Computed values

According to r²SCAN ΔSCF on r²SCAN+rVV10 geometries, an N atom (in C12H34HfN4; bonded to H, 2 C and Hf; donating an H bond to O; N-C 1.48 to 1.49 Å, N-Hf 2.41 Å) of reacted Hf(NEtMe)4 (turned into C12H34HfN4 (with H2 from the slab, on O)) on α-cristobalite SiO2(101) surface with 4.9 single silanol groups per nm² (adsorbate coverage of 0.61 per nm²) (remark: not checked against measurements; other products may be lower) has a core-level N 1s binding-energy shift (relative to N bonded to 2 C and Hf in gaseous Hf(NEtMe)4) of 2.94 eV, an initial-state part of the N 1s shift (relative to N bonded to 2 C and Hf in gaseous Hf(NEtMe)4) of 2.96 eV and a final-state (screening) part of the N 1s shift (relative to N bonded to 2 C and Hf in gaseous Hf(NEtMe)4) of -0.02 eV.
At the HSE06 ΔSCF on r²SCAN geometries level, P on Si's site next to interstitial H in beta-Si3N4 (space group P63/m) (charge 0, atom: N with 1 P at 1.73 Å and 2 Si at 1.75 Å, 1.7 Å from the defect) (remark: such values missed their lab check) shows a core-level N 1s binding-energy shift (relative to the same site in the perfect crystal) of 0.28 eV and a core-level N 1s binding-energy shift (relative to the mean over N's sites in the perfect crystal) of 0.38 eV.
At the r²SCAN ΔSCF on r²SCAN+rVV10 geometries level, an N atom (bonded to 2 H and C, and to Hf of the surface; donating an H bond to O) of intact adsorbed aniline on hydroxylated m-HfO2(-111) with terminal and bridging OH coverages of 2.3 and 2.3 nm⁻² (adsorbate coverage of 0.76 per nm²) (remark: not checked against measurements) shows a core-level N 1s binding-energy shift (relative to N bonded to 2 H and C in gaseous aniline) of -0.45 eV, an initial-state part of the N 1s shift (relative to N bonded to 2 H and C in gaseous aniline) of 0.98 eV and a final-state (screening) part of the N 1s shift (relative to N bonded to 2 H and C in gaseous aniline) of -1.43 eV.